First-principles data

TASK on r2SCAN geometries predicts that SnO2:P (P42/mnm, 2.08% of Sn sites, [P] = 5.7×10²⁰ cm⁻³) (periodic dopants in charge state q = 0, undoped lattice parameters from r2SCAN, w/o SOC) (remark: not checked against measurements) has an energy shift upon doping of the lowest component of the split valence band maximum of -0.185 eV, a weight of the lowest split VBM level in the spectral function of 7 %, an energy shift upon doping of the second-lowest component of the split valence band maximum of 0.055 eV and a share of the valence-band-edge spectral weight in the second-lowest split level of 89 %.
r2SCAN meta-GGA predicts that SnO2:S (P42/mnm, 1.04% of O sites, [S] = 5.7×10²⁰ cm⁻³) (supercell with periodic neutral dopants, lattice constants from r2SCAN for the undoped host, m site, no spin-orbit) (remark: not checked against measurements; another form is close in energy, and other methods may prefer it) has an energy shift upon doping of the lowest component of the split valence band maximum of -0.049 eV, a weight of the lowest split VBM level in the spectral function of 85 %, an energy shift upon doping of the second-lowest component of the split valence band maximum of 0.358 eV and a share of the valence-band-edge spectral weight in the second-lowest split level of 11 %.
r2SCAN meta-GGA predicts that 4H-SiC (P63mc) doped with 7.6×10²⁰ cm⁻³ Bi (1.56% of the C sublattice) (uncharged dopants in a regular array, each on a hexagonal site next to 4 silicon atoms, r2SCAN lattice as before doping, 3m symmetry at the dopant, SOC ignored) (remark: not checked against measurements; another form is close in energy, and other methods may prefer it; the valence band edge is ill-defined) has an energy shift upon doping of the lowest component of the split valence band maximum of -0.171 eV, a weight of the lowest split VBM level in the spectral function of 67 %, an energy shift upon doping of the second-lowest component of the split valence band maximum of 0.531 eV and a share of the valence-band-edge spectral weight in the second-lowest split level of 28 %.
HSE06 on r2SCAN geometries gives indium-doped diamond (Fd-3m, 1.56% of C sites substituted, 2.8×10²¹ cm⁻³) (periodic dopants in charge state q = 0, undoped lattice parameters from r2SCAN, w/o SOC) (remark: not checked against measurements; the valence band edge is ill-defined) a doping-induced energy shift of the lowest VBM sublevel, majority spin of -0.815 eV, a spectral weight w of the lowest-lying sublevel of the majority-spin valence-band edge of 53 %, a doping-induced energy shift of the second-lowest VBM sublevel, majority spin of 0.995 eV and a spectral weight of the second-lowest VBM-derived level (majority spin) of 41 %.
LAK on r2SCAN geometries predicts that hexagonal wurtzite-phase CdS, space group P6₃mc (No. 186), with Al on 6.25% of the Cd sites (1.2×10^21 cm^-3) (ordered doping with neutral centers, lattice parameters constrained to undoped r2SCAN+rVV10 values, excluding spin-orbit coupling) (remark: not checked against measurements) has an energy shift upon doping of the lowest component of the split valence band maximum of -0.537 eV, a weight of the lowest split VBM level in the spectral function of 9 %, an energy shift upon doping of the second-lowest component of the split valence band maximum of -0.057 eV and a share of the valence-band-edge spectral weight in the second-lowest split level of 80 %.
LAK on r2SCAN geometries gives InP:Sn (F-43m, [Sn] = 1.2×10²¹ cm⁻³, 6.25% of the P sublattice) (ordered doping with neutral centers, lattice parameters constrained to undoped r2SCAN+rVV10 values, excluding spin-orbit coupling) (remark: not checked against measurements; its carriers are neither clearly free nor bound; the valence band edge is ill-defined) an energy shift upon doping of the lowest component of the split valence band maximum of -0.449 eV, a weight of the lowest split VBM level in the spectral function of 34 %, an energy shift upon doping of the second-lowest component of the split valence band maximum of 0.487 eV and a share of the valence-band-edge spectral weight in the second-lowest split level of 63 %.
TASK on r2SCAN geometries predicts that BAs (space group F-43m) doped with 5.7×10²⁰ cm⁻³ O occupying 1.56% of the As sublattice (neutral dopants in a periodic supercell, undoped r2SCAN lattice parameters, C2v site symmetry, without SOC) (remark: not checked against measurements; another form is close in energy, and other methods may prefer it) has a doping-induced energy shift of the lowest VBM sublevel, majority spin of -0.281 eV, a spectral weight w of the lowest-lying sublevel of the majority-spin valence-band edge of 8 %, a doping-induced energy shift of the second-lowest VBM sublevel, majority spin of -0.106 eV, a spectral weight of the second-lowest VBM-derived level (majority spin) of 56 %, a ΔE of the third-lowest VBM-derived level on doping, majority spin of 0.119 eV and a spectral weight of the third-lowest VBM-derived level (majority spin) of 23 %.
LAK on r2SCAN geometries gives SiGe (space group F-43m) doped with 7.3×10²⁰ cm⁻³ Mn occupying 3.12% of the Si sublattice (ordered-alloy model without spin-orbit coupling, periodic arrangement of neutral dopant atoms, undoped bulk r2SCAN cell dimensions) (remark: not checked against measurements; its carriers are neither clearly free nor bound; the valence band edge is ill-defined) a doping-induced energy shift of the lowest VBM sublevel, majority spin of -0.364 eV, a spectral weight w of the lowest-lying sublevel of the majority-spin valence-band edge of 53 %, a doping-induced energy shift of the second-lowest VBM sublevel, majority spin of 0.683 eV and a spectral weight of the second-lowest VBM-derived level (majority spin) of 44 %.
LAK on r2SCAN geometries predicts that bismuth-doped diamond (Fd-3m, 1.56% of C sites substituted, 2.8×10²¹ cm⁻³) (periodic dopants in charge state q = 0, undoped lattice parameters from r2SCAN, w/o SOC) (remark: not checked against measurements; its carriers are neither clearly free nor bound) has an energy shift upon doping of the lowest component of the split valence band maximum of -1.290 eV, a weight of the lowest split VBM level in the spectral function of 21 %, an energy shift upon doping of the second-lowest component of the split valence band maximum of 0.359 eV and a share of the valence-band-edge spectral weight in the second-lowest split level of 73 %.
r2SCAN meta-GGA gives AlP (space group F-43m) doped with 3.8×10²⁰ cm⁻³ Mg occupying 1.56% of the Al sublattice (periodic dopants in charge state q = 0, undoped lattice parameters from r2SCAN, w/o SOC) (remark: not checked against measurements) an energy shift upon doping of the lowest component of the split valence band maximum of -0.217 eV, a weight of the lowest split VBM level in the spectral function of 15 %, an energy shift upon doping of the second-lowest component of the split valence band maximum of 0.067 eV and a share of the valence-band-edge spectral weight in the second-lowest split level of 84 %.
TASK on r2SCAN geometries predicts that Zn2SnO4 (P4122) with Ge on 25% of the Sn sites (3.1×10²¹ cm⁻³) (periodic array of neutral dopants, at the undoped r2SCAN lattice, no spin-orbit coupling) (remark: not checked against measurements) has an energy shift upon doping of the lowest component of the split valence band maximum of -0.030 eV, a weight of the lowest split VBM level in the spectral function of 20 %, an energy shift upon doping of the second-lowest component of the split valence band maximum of 0.028 eV, a share of the valence-band-edge spectral weight in the second-lowest split level of 51 %, a shift of the third-lowest valence-band-edge sublevel upon doping of 0.090 eV and a spectral weight of the third-lowest VBM-derived level of 26 %.
HSE06 on r2SCAN+rVV10 geometries gives Sb-substituted 2H-MoTe2 (P63/mmc, 6.25% of the Te sublattice, 1.6×10²¹ dopants/cm³) (bulk layered structure, periodically repeated neutral impurities, r2SCAN+rVV10 lattice of the pure host, spin-orbit coupling not included) (remark: not checked against measurements; its carriers are neither clearly free nor bound; the valence band edge is ill-defined) an energy shift upon doping of the lowest component of the split valence band maximum of -0.365 eV, a weight of the lowest split VBM level in the spectral function of 29 %, an energy shift upon doping of the second-lowest component of the split valence band maximum of 0.406 eV and a share of the valence-band-edge spectral weight in the second-lowest split level of 66 %.